Simulation summary

[hybrid DFT (HSE06)] 3C-silicon carbide, substitutional silver on the silicon site (Ag_Si), 3C polytype, charge +1, spin 1, about C3v symmetry, nucleus: C with 4 Si at 1.88 to 1.89 Å, 2.91 Å from the atom with the most spin, mean of 6 alike: smallest-magnitude principal value of the ¹³C hyperfine tensor = 4.64 MHz, principal ¹³C hyperfine coupling constant of intermediate magnitude = 4.70 MHz, principal ¹³C hyperfine coupling constant of largest magnitude = 11.5 MHz, core contribution to A_iso(¹³C) = -2.35 MHz
[hybrid DFT (HSE06)] cubic diamond (carbon), complex formed by substitutional nitrogen and substitutional sulfur (N_C–S_C), charge +2, spin 1/2, about C3v symmetry, nucleus: C with 4 C at 1.52 to 1.55 Å, 2.3 Å from the atom with the most spin, mean of 3 alike: smallest-magnitude principal value of the ¹³C hyperfine tensor = 7.01 MHz, principal ¹³C hyperfine coupling constant of intermediate magnitude = 7.29 MHz, principal ¹³C hyperfine coupling constant of largest magnitude = 11.8 MHz, core contribution to A_iso(¹³C) = -0.78 MHz